Simulation summary

Within the study of adsorption in HSE06 (starting from r2SCAN's structures), stannite-type CuZn2InSe4(102) is found to have a ΔE_O* (HSE06) of 2.50 eV, a ΔE_S* (HSE06) of 0.91 eV and an E_ads(O) − E_ads(S) (HSE06) of 1.58 eV.

Within the study of adsorption in HSE06 (starting from r2SCAN+rVV10's structures), monoclinic Mg2Cd5Sb2Te4(106) (#15) is found to have a ΔE_O* (HSE06) of 1.05 eV, a ΔE_S* (HSE06) of -0.18 eV and an E_ads(O) − E_ads(S) (HSE06) of 1.23 eV.

rhombohedral NiCoO2(10-14) (#166) was studied in the study of adsorption in HSE06 (starting from r2SCAN's structures), where its ΔE_O* (HSE06) equals 3.18 eV.

rhombohedral silver bismuth sulfide(10-14) (#166) was studied in the study of adsorption in HSE06 (starting from r2SCAN+rVV10's structures), where its ΔE_O* (HSE06) equals 1.99 eV, its ΔE_S* (HSE06) equals 0.52 eV and its E_ads(O) − E_ads(S) (HSE06) equals 1.47 eV.

orthorhombic La2Tl5Sn3(010) (#65) was studied in the study of adsorption in HSE06 (starting from r2SCAN's structures), where its ΔE_O* (HSE06) equals 0.15 eV.